pristine AlN(10-10), Al atom (bonded to 3 C, and to N of the surface) of intact adsorbed AlMe3, coverage 1.08 per nm² by HSE06 ΔSCF on r2SCAN+rVV10 geometries (remark: its lab check passed, but had no case like this; at best metastable, as a reacted form is lower) => core-level Al 2p3/2 binding-energy shift (relative to the substrate's own line) 0.33 eV
pristine NiAl(110), surface Al atom (bonded to 6 Ni and 4 Al, and to C of the adsorbate; level with the adsorbate-free surface's top heavy atom; one of 2 alike) beside reacted CF2 (split into CF (on Al and Ni) and F (on Al)), coverage 1.08 per nm² by RPBE ΔSCF on r2SCAN+rVV10 geometries (remark: its lab check passed, but had no case like this; other products may be lower) => core-level Al 2p3/2 binding-energy shift (relative to the substrate's own line) 0.05 eV
amorphous Al2O3 surface with OH at an areal density of 7.2 nm⁻², surface Al atom (bonded to 4 O, and to F of the adsorbate; 1.5 Å below the adsorbate-free surface's top heavy atom) beside reacted SF4 (split into F2OS (with O from the slab, with no bond to the surface), HF (with H from the slab, with no bond to the surface) and F (on Al)), coverage 0.90 per nm² by r2SCAN ΔSCF on r2SCAN+rVV10 geometries (remark: its lab check passed, but had no case like this; one small patch, and a learned potential made the glass; the surface is metastable, as it has a lower form; other products may be lower) => core-level Al 2p3/2 binding-energy shift (relative to the substrate's own line) 0.63 eV, initial-state part of the Al 2p3/2 shift (relative to the substrate's own line) 0.18 eV, final-state (screening) part of the Al 2p3/2 shift (relative to the substrate's own line) 0.45 eV
pristine RuAl(110), surface Al atom (bonded to 6 Ru and 3 Al, and to Cl of the adsorbate; level with the adsorbate-free surface's top heavy atom; one of 2 alike) beside reacted WCl5 (split into Cl3W (on Al and Ru) and 2 × Cl (on Al and Ru)), coverage 1.00 per nm² by r2SCAN ΔSCF on r2SCAN+rVV10 geometries (remark: its lab check passed, but had no case like this; other products may be lower) => core-level Al 2p3/2 binding-energy shift (relative to the substrate's own line) 0.63 eV, initial-state part of the Al 2p3/2 shift (relative to the substrate's own line) 0.79 eV, final-state (screening) part of the Al 2p3/2 shift (relative to the substrate's own line) -0.16 eV